First-principles data

Compound	Symmetry	System	Functional	Remark	Result
erbium-doped GaN, hexagonal BN-like polymorph with planarity enforced, 33.3% cation-site doping	-	fully relaxed, single Ga₃₂Er₁₆N₄₈ SQS	HSE06 on r²SCAN+rVV10 geometries	not checked against measurements	energy difference from the wurtzite phase, E − E_wurtzite 257.4 meV per formula unit
AlTa₂C MAX phase	-	-	RPBE	not checked against measurements	squared Drude plasma frequency (ħω_p)² along a 31.4 eV²; (ħω_p,c)² 6.32 eV²
the reactant complex of the gas-phase abstraction Ru(chd)(CO)3 + H → Ru(cyclo[CH2CHCHCHCHCH])(CO)3 + H2	-	doublet; chd: 1,3-cyclohexadiene	PW6B95-D3(BJ)//ωB97X-D3(BJ)	not checked against measurements	enthalpy minus the summed enthalpies of the isolated reactants, all at 298 K -88.3 kJ/mol
O vacancy near the HfO₂/SiO₂/Si₀.₇₅Ge₀.₂₅(001) interface (Si₀.₇₅Ge₀.₂₅ strained to Si)	-	2.6 Å into the amorphous SiO2 from interface 1, the upper (001) face of Si0.75Ge0.25 against SiO2, total charge +1, reaction: among the atoms of Si-H-Si, a step that breaks Si-H and forms O-H	DFT-r2SCAN	one path at one site in one model; a more direct path may be much lower; only H's modes are counted, with one too many at the saddle; not checked against measurements	zero-point energy correction to the forward activation energy, with hydrogen -0.048 eV; zero-point energy correction to the forward activation energy, with deuterium -0.034 eV; change in reverse barrier height due to zero-point energy, H case -0.117 eV; zero-point energy correction to the reverse barrier for deuterium -0.083 eV; zero-point vibrational energy (ZPVE) correction to the energy of reaction, with H 0.069 eV; ZPE correction to the reaction energy (D) 0.049 eV
ReNbSi	Ima2, orthorhombic	structure optimized with r2SCAN, axes chosen so that b > a > c	r²SCAN + Boltzmann transport with a constant relaxation time	this method missed its lab check on Hall coefficients for a constant mean free path; the mean Hall coefficient's sign depends on the scattering that is assumed	ordinary R_H (B ∥ a, B → 0, 295 K) 12.4 ×10⁻¹⁰ m³/C; low-field Hall coefficient R_0 for H ∥ b at T = 295 K -14.2 ×10⁻¹⁰ m³/C; 295 K low-field ordinary Hall coefficient (B along c, electrons negative, holes positive) -1.07 ×10⁻¹⁰ m³/C; direction-averaged ordinary low-field Hall coefficient R_H at 295 K (negative for electrons) -0.976 ×10⁻¹⁰ m³/C
amorphous In-Ga oxide (In:Ga = 2:1)	-	Ga atom (bonded to 4 O; to 5 O without the defect; 3.57 Å from the defect) at interstitial H (charge +1; as a hydroxyl; nearest metals In at 2.6 Å, In at 2.6 Å, In at 2.9 Å, In at 3.2 Å and Ga at 3.4 Å)	DFT-r2SCAN	such values missed their lab check; a learned potential made the glass	⁷¹Ga NMR quadrupolar coupling parameter C_Q 24.0 MHz; EFG tensor asymmetry 0.59
formation of the C₂H₄⁺/InH₃⁻ ion pair in electron collisions with free InH₃(C₂H₄) molecules	-	-	B2GP-PLYP-D3(BJ)//ωB97X-D3(BJ)	not checked against measurements	0 K thermochemical threshold energy 10.15 eV
dissociation of SiH₃OC(CH₃)(CHC(CH₃)(O))* into acac* and SiH₃* on Si-terminated CoSi₂(111)	-	acac: acetylacetonate	rev-vdW-DF2	not checked against measurements; a lower, chelated state may have been missed	Δ_rE for separately adsorbed species -0.55 eV
gaseous MoF5(SMe)	-	name: pentafluoro(methanethiolato)molybdenum	ωB97M-V without VV10//ωB97X-D3(BJ)	not checked against measurements	orientationally averaged static electronic polarizability 12.9 Å^3
the bcc Ta(110) / fcc Cu(111) junction	-	the lowest in energy of 3 small samples, listed from the bottom up, matched at 10:14 surface cells, strained by up to 1.6%, each crystal's close-packed rows turned from the last one's by 9°, with about 25% of the atoms exchanged at random between the two interfacial planes	DFT-PBEsol	the same calculation in r2SCAN missed its lab check; the mixing is imposed, and needn't be stable	Cu-on-Ta work of adhesion (unmixing energy included) 3.13 J/m²
sapphire (alumina)	-	substitutional N impurity at the O site neighboring a substitutional C impurity at the O site (N_O–C_O), charge +2, spin 1/2, about C1 symmetry, nucleus: Al with 5 O at 1.86 to 2.00 Å and 1 N at 1.96 Å, 2.86 Å from the atom with the most spin	DD-PBE0 on HSE06 geometries	the sign means little, as η is near 1	aluminum-27 nuclear quadrupole coupling eQV_zz/h -2.99 MHz
a-GaZnO (Ga:Zn = 5:1)	-	Ga atom (neighbours O at 1.81, 1.84, 1.85 and 1.91 Å; H at 2.04 Å; nearest metal Zn at 3.04 Å; 2.04 Å from the defect) at interstitial H (charge 0; as H on metal; nearest metals Ga at 2.0 Å, Ga at 2.1 Å, Ga at 2.3 Å, Ga at 2.5 Å and Ga at 3.0 Å)	LAK on r²SCAN geometries	a learned potential made the glass; this form is never the stable one in HSE06	s-projected atomic spin population (PAW sphere) -0.007 electrons; p-projected spin density integrated over the atomic PAW sphere -0.007 electrons; net spin of d character in the atom's projector augmented-wave sphere 0.010 electrons
an isolated pair of neutral Cs and Ta atoms	-	lowest electronic state found, spin-unrestricted	scalar-relativistic MP2	less sure, as one determinant describes the pair poorly; unlike r2SCAN's	N_α − N_β at R = 2.2 Å 4
fcc Ir Σ7 (321)[-111] symmetrical tilt boundary containing P	-	solute coverage of one atom per 0.83 nm²	DFT-PBEsol	the same calculation in r2SCAN missed its lab check	lowest segregation energy, referenced to a substitutional site in bulk Ir (negative values favour segregation) -1.94 eV
reaction GeCl₃I(g) + e⁻ → GeCl₃⁻(g) + I(g)	-	-	CCSD(T)//ωB97X-D3(BJ)	not checked against measurements	0 K thermochemical threshold energy -1.31 eV
Al(CH₃)Br₂(ads) → AlBr₂(ads) + CH₃(ads) on Al₃Ta(110) with Al termination	-	-	r²SCAN+rVV10//rev-vdW-DF2	the same calculation in rev-vdW-DF2 missed its lab check; no saddle, and the path may rise further; the top lies below the separated reactants or products	energy of the highest point on the proposed path relative to the adsorbed reactant 0.48 eV; apparent barrier along the proposed path, referenced to the gas-phase reactant -1.73 eV